Calculated properties

With PBEsol ΔSCF on r²SCAN+rVV10 geometries, we obtain for a surface Ir atom (bonded to 9 Ir, and to Cl of the adsorbate; 1.2 Å below the adsorbate-free surface's top heavy atom; one of 2 alike) beside intact adsorbed BCl3 on Ir(111), with a quarter layer of O in fcc hollows (2×2) (coverage 0.98 per nm²) (remark: its lab check passed, but had no case like this; partly dissociated, with a bond stretched by over 18%; a bond of the surface opens) a core-level Ir 4f7/2 binding energy (from the Fermi level, calibrated to one measured line) of 60.52 eV and a core-level Ir 4f7/2 binding-energy shift (relative to the substrate's own line) of -0.29 eV.